We ran transition-state theory on rev-vdW-DF2 on r2SCAN+rVV10 geometries on single H atom on free-standing 1H-MoS$_2$ (monolayer), O_S substitutional defect on the upper face (remark: not checked against measurements; the atom probably desorbs more easily than it passes; rough, by a factor of ten or more; no tunnelling) and found that its log10 of the rate of crossing the barrier through the sheet in s⁻¹, from where it lands from above, 25 °C is -7.9 and its log10 of the rate of crossing the barrier through the sheet in s⁻¹, from where it lands from above, 400 °C is 3.8.
We ran transition-state theory on RPBE-D3(0) on r2SCAN+rVV10 geometries on the system of one He atom and a single unsupported 1H-MoSe$_2$ sheet without defects (remark: not checked against measurements; rough, by a factor of ten or more; no tunnelling) and found that its decadic logarithm of the sheet penetration rate (s⁻¹ per opening, from free gas at 1 bar, 25 °C) is -73.6 and its decadic logarithm of the sheet penetration rate (s⁻¹ per opening, from free gas at 1 bar, 400 °C) is -28.8.
When one S atom on free-standing monolayer h-BN with a six-atom hole (one ring) whose 6 rim atoms each carry one H is calculated with transition-state theory on RPBE-D3(0) on r2SCAN+rVV10 geometries (remark: not checked against measurements; bonds of the sheet break open; the atom probably desorbs more easily than it passes; rough, by a factor of ten or more; no tunnelling), the log₁₀(k/s⁻¹) for through-sheet barrier crossing from the landing site at 25 °C is -17.8 and the log₁₀(k/s⁻¹) for through-sheet barrier crossing from the landing site at 400 °C is -1.0.